Computed values

[DFT (PBEsol)] Pr2O2S (space group P-3m1): electronic density of states near the Fermi level (within about 0.2 eV) = 2.527 states/eV per atom, DOS spin polarization near EF = 100 %, max. atomic spin moment ms = 1.848 μB
[MS-B86bl] ScTe2 (space group Immm), uniaxial strain ε = +1% along [010]: electronic density of states near the Fermi level (within about 0.2 eV) = 0.318 states/eV per atom